Calculated properties

Within DFT (r2SCAN), an additional niobium atom in the amorphous WSi₂ matrix (relaxation started from the biggest holes in the network, averaged over sites) (remark: a learned potential made the glass) is found to have a Bader effective charge of Nb at its stable site, positive for electron loss of 0.93 e, a Nb Bader volume at the local minimum of 13.9 Å3, a magnetic moment of Nb at its equilibrium site of 0 μB and a shortest Nb–X distance (X = any atom), relaxed geometry of 2.52 Å.
The complex formed by an Al-for-Ti substitution and a Nb-for-Ti substitution in antiferrodistortive SrTiO₃ (charge 0, atom: Nb with 6 O at 1.96 to 1.99 Å, part of the defect) was studied in DFT (r2SCAN), where its net Bader charge on Nb in the ground state equals 2.78 e.
an extra Nb atom in amorphous Si3N4 (charge 0, mean over cells' lowest sites) was studied in DFT (r2SCAN) (remark: a learned potential made the glass; the guest binds to a flaw of the glass in some cells), where its atoms-in-molecules (AIM) charge on Nb equals 1.48 e and its net spin moment equals 2 μB.
C on O's site next to Nb on Zr's site in monoclinic ZrO2 (space group P21/c) (charge -1, on the O site with 4 Zr at 2.15 to 2.27 Å, atom: Nb with 1 C at 1.93 Å and 6 O at 2.03 to 2.28 Å, part of the defect) was studied in DFT (r2SCAN), where its net Bader charge on Nb in the ground state equals 2.49 e.
Within r2SCAN+rVV10, one Nb atom on free-standing monolayer 1H-MoSe2 with O in place of one Se of the upper face (where it lands from below) is found to have an atoms-in-molecules (AIM) charge on Nb of 0.95 e, a local magnetic moment on the Nb atom from Hirshfeld partitioning of 2.76 μB, a net spin moment of 5 μB, a nearest-neighbor Nb–Se distance of 2.49 Å and a nearest-neighbor Nb–Mo distance of 3.06 Å.